Computed values

We ran HISS on interstitial H close to the interface of Al₂O₃ on the In-terminated (001) surface of InP (1.7 Å into the InP from interface 2, the lower cation-terminated (001) face of InP against Al2O3, bonded to 1 P at charge +1, bonded to 1 P at charge -1) (remark: one site in one model; a metastable level in HSE06; its depth differs with its charge; the same calculation in HSE06 missed its lab check) and found that its energy of the 0/-1 transition level relative to the valence-band edge of InP is 1.57 eV.